Simulation summary

amorphous In17Te75Se8 | r²SCAN+rVV10 (remark: a learned potential made the glass) | mass density (ρ): 5.674 g/cm3 | elastic modulus: 21.8 GPa | mean coordination number (MCN): 2.84 | mean bond distance: 2.829 angstrom | formation energy per atom (E_form): -0.0951 eV atom⁻¹
a-Ge42S40Se18 | r²SCAN+rVV10 (remark: a learned potential made the glass) | mass density (ρ): 3.714 g/cm3 | elastic modulus: 25.6 GPa | mean coordination number (MCN): 2.79 | mean bond distance: 2.334 angstrom | formation energy per atom (E_form): -0.204 eV atom⁻¹
a-Ge16S84 | a learned potential | mass density (ρ): 2.236 g/cm3 | number density: 34.92 atoms/nm³ | average CN: 2.322
a-Sb47Se53 | r²SCAN+rVV10 (remark: a learned potential made the glass) | mass density (ρ): 5.342 g/cm3 | elastic modulus: 22.2 GPa | mean coordination number (MCN): 2.59 | mean bond distance: 2.682 angstrom | formation energy per atom (E_form): -0.148 eV atom⁻¹
a-Ta0.52Si0.28Hf0.2O2.26 | r²SCAN+rVV10 (remark: a learned potential made the glass) | mass density (ρ): 6.377 g/cm3 | elastic modulus: 86.5 GPa | ⟨CN_cation⟩: 5.16 | mean bond distance: 1.905 angstrom | formation energy per atom (E_form): -3.12 eV atom⁻¹
a-YHfAlOxNy (Y:Hf:Al = 47:37:16, O:N = 65:35) | r²SCAN+rVV10 (remark: a learned potential made the glass) | mass density (ρ): 6.716 g/cm3 | elastic modulus: 131 GPa | ⟨CN_cation⟩: 5.62 | mean bond distance: 2.187 angstrom | formation energy per atom (E_form): -2.96 eV atom⁻¹
a-As46Ge21Se33 | r²SCAN+rVV10 (remark: a learned potential made the glass) | mass density (ρ): 4.573 g/cm3 | elastic modulus: 24.9 GPa | mean coordination number (MCN): 2.89 | mean bond distance: 2.447 angstrom | formation energy per atom (E_form): -0.0309 eV atom⁻¹
amorphous Si66B34 oxide | r²SCAN+rVV10 (remark: a learned potential made the glass) | mass density (ρ): 2.078 g/cm3 | elastic modulus: 47.6 GPa | ⟨CN_cation⟩: 3.65 | mean bond distance: 1.547 angstrom | formation energy per atom (E_form): -2.83 eV atom⁻¹
a-Ta0.88Ti0.12O2.44 | r²SCAN+rVV10 (remark: a learned potential made the glass) | mass density (ρ): 7.326 g/cm3 | elastic modulus: 101 GPa | ⟨CN_cation⟩: 5.68 | mean bond distance: 1.959 angstrom | formation energy per atom (E_form): -3.05 eV atom⁻¹
a-Se0.8Ag0.1Ga0.1 | r²SCAN+rVV10 (remark: a learned potential made the glass) | mass density (ρ): 4.923 g/cm3 | elastic modulus: 21.1 GPa | mean coordination number (MCN): 2.81 | mean bond distance: 2.487 angstrom | formation energy per atom (E_form): -0.0847 eV atom⁻¹
a-SiMgOxNy (Si:Mg = 91:9, O:N = 23:77) | r²SCAN+rVV10 (remark: a learned potential made the glass) | mass density (ρ): 2.965 g/cm3 | elastic modulus: 218 GPa | ⟨CN_cation⟩: 4.10 | mean bond distance: 1.766 angstrom | formation energy per atom (E_form): -1.46 eV atom⁻¹
amorphous Ge6Se60Te34 | r²SCAN+rVV10 (remark: a learned potential made the glass) | mass density (ρ): 4.824 g/cm3 | elastic modulus: 14.4 GPa | mean coordination number (MCN): 2.21 | mean bond distance: 2.523 angstrom | formation energy per atom (E_form): 0.0487 eV atom⁻¹
a-Al0.59Ti0.29Hf0.12O1.705 | r²SCAN+rVV10 (remark: a learned potential made the glass) | mass density (ρ): 4.361 g/cm3 | elastic modulus: 135 GPa | ⟨CN_cation⟩: 5.10 | mean bond distance: 1.892 angstrom | formation energy per atom (E_form): -3.31 eV atom⁻¹
a-Sn0.48In0.26Ga0.15Zn0.11O1.685 | r²SCAN+rVV10 (remark: a learned potential made the glass) | mass density (ρ): 6.349 g/cm3 | elastic modulus: 114 GPa | ⟨CN_cation⟩: 5.45 | mean bond distance: 2.061 angstrom | formation energy per atom (E_form): -1.78 eV atom⁻¹
a-Al0.38In0.26Sn0.24Zn0.12O1.56 | r²SCAN+rVV10 (remark: a learned potential made the glass) | mass density (ρ): 5.412 g/cm3 | elastic modulus: 124 GPa | ⟨CN_cation⟩: 5.11 | mean bond distance: 1.994 angstrom | formation energy per atom (E_form): -2.28 eV atom⁻¹
a-Zr0.53Nb0.47O2.235 | r²SCAN+rVV10 (remark: a learned potential made the glass) | mass density (ρ): 5.092 g/cm3 | elastic modulus: 111 GPa | ⟨CN_cation⟩: 6.23 | mean bond distance: 2.070 angstrom | formation energy per atom (E_form): -3.26 eV atom⁻¹